Simulation summary

According to EAM (force field), Zr<sub>2</sub>PdAl<sub>3</sub>(10-10) in P6<sub>3</sub>/mmc (4.6 Å film) has a surface energy of 1.3 J/m2.
According to LDA, Hf substituting for Zr (13-fold site) in Fe2Zr3Si4 in C2/m (1 in 9) has a density of states within about 0.4 eV of the Fermi level of 0.577 states/eV per atom.
At the MACE-MPA-0 (machine-learned potential) level, In<sub>2</sub>SbTe in P4/mmm shows a lowest optical phonon at the zone centre (negative if imaginary) of 20.79 cm⁻¹.
According to rev-vdW-DF2, the neutral indium self-interstitial in Ca<sub>2</sub>AgIn<sub>8</sub> in P4/mmm (44-atom cell) has a density of states within about 0.4 eV of the Fermi level of 0.418 states/eV per atom.
At the r2SCAN level, SnGe<sub>3</sub>(100) in P2/m (13.6 Å film, hydrogen-capped) (remark: doubtful: a label or description may not fit the structure that was computed) shows an ionization energy of 4.4 eV.
According to HSE06, BiSb2GaSe6 in Cm has a theoretical smallest direct gap of 1.072 eV.
At the r2SCAN+rVV10 level, a neutral vacant cesium site (next to 1 P) in Cs<sub>2</sub>Sr<sub>2</sub>PAs in P4mm (24-atom cell, from the pure elements) (remark: doubtful: it includes the strain energy of another functional's geometry) shows a defect formation energy of 2.3 eV.
According to HSE06, ScInLa<sub>2</sub>Se<sub>6</sub> in Pm has a theoretical band gap of 1.6 eV.
According to HSE06, WRu<sub>6</sub>Al<sub>5</sub> in Cmmm has a density of states within about 0.4 eV of the Fermi level of 0.365 states/eV per atom.
According to r2SCAN+rVV10, Fr<sub>2</sub>NiCl<sub>6</sub> in Fm-3m has a volume of 30 Å³/atom.
At the PBEsol level, the (100) surface of HfTi2C3 in I4/mmm (9.4 Å film) shows a theoretical band gap of 0.0 eV.
At the LDA level, Al<sub>5</sub>P<sub>2</sub>Sb<sub>3</sub>(100) in I-4m2 (8.3 Å film) shows an electron affinity of 4.4 eV.
At the MS-PBEl level, Mg<sub>2</sub>Pd<sub>5</sub>Ag<sub>3</sub>Au<sub>2</sub> in Cm (remark: doubtful: it includes the strain energy of another functional's geometry) shows an energy of formation of -0.3 eV/atom.
At the MS1 level, Pd substituting for Ge in FeGe2 in I4/mcm (1 in 16) shows a density of states within about 0.4 eV of the Fermi level of 0.445 states/eV per atom, a spin polarisation near the Fermi level of -15.19 %, a net spin moment of the cell of 10.99 μB and a largest spin moment on one atom of 1.621 μB.
At the PBEsol level, RuSeTe(100) in P2<sub>1</sub>/c (12.3 Å film) (remark: doubtful: this method may have relaxed the cell to another structure than the given one) shows an electron affinity of 4.6 eV.
According to rev-vdW-DF2, Sn<sub>2</sub>GeSSe<sub>5</sub> in Cm (remark: doubtful: the gap is so narrow that the bands may be inverted) has a hole mass (harmonic mean over directions) of 0.864 m_e.
According to r2SCAN, a (001) film of Pt<sub>6</sub>Ni<sub>2</sub>Al (about 8 Å thick (on the ordered crystal's own axes), with Pd for the outermost Pt) (remark: doubtful) has a work function of 4.6 eV.
According to r2SCAN, TaNb<sub>3</sub>Ti<sub>2</sub>C<sub>6</sub> in C2/m has a density of states within about 0.4 eV of the Fermi level of 0.318 states/eV per atom.
At the r2SCAN level, RbKAu<sub>2</sub>(010) in Amm2 (9.3 Å film) (remark: doubtful: the cells may differ in a second way, such as a distortion that only some of them made, so their differences needn't come from the stated change) shows a surface energy of 0.4 J/m2.
At the PBEsol level, a manganese-on-iron substitution (site 2 of 5) in Fe<sub>5</sub>Co<sub>3</sub>B<sub>8</sub> in Pmm2 (20% Mn) shows a lattice constant a of 2.836 Å, a lattice constant b of 2.981 Å, a lattice constant c of 14.58 Å, a mean distance from the doped site to its 7 nearest neighbours of 2.142 Å and a change in volume per atom of 0.622 %.
According to r2SCAN, D019 MoIr<sub>3</sub>(0001) (6.6 Å film) has a density of states within about 0.2 eV of the Fermi level of 0.597 states/eV per atom.
At the rVV10 level, Ge substituting for Pb in HPb2PF10 in P-1 (1 in 4) shows a substitution energy of 1.1 eV.
According to HSE06, YPdAs(100) in Pnma (10.4 Å film) has an electron affinity of 2.3 eV.
At the SOGGA11 level, Hf<sub>3</sub>Zr<sub>5</sub>Au<sub>8</sub>In<sub>4</sub> in Amm2 shows an energy of formation of -0.6 eV/atom.